According to BLYP, FeSnPb (Ima2) (no spin) (remark: doubtful: it includes the strain energy of another functional's geometry) has an energy relative to the ferromagnetically initialized state of 595.6 meV per Fe atom. At the SCAN level, ZrTa2Fe3 (P4/mmm) (no spin) (remark: doubtful: it includes the strain energy of another functional's geometry) shows an energy relative to the ferromagnetically initialized state of 225.1 meV per Fe atom. At the WC level, rhombohedral Fe3Zn (R-3m, No. 166) (no spin) (remark: doubtful: it includes the strain energy of another functional's geometry) shows an energy relative to the ferromagnetically initialized state of 43.51 meV per Fe atom. At the WC level, tetragonal Fe4PdPtB4 (P4/m, No. 83) (no spin) (remark: doubtful: it includes the strain energy of another functional's geometry) shows an energy relative to the ferromagnetically initialized state of 160.5 meV per Fe atom.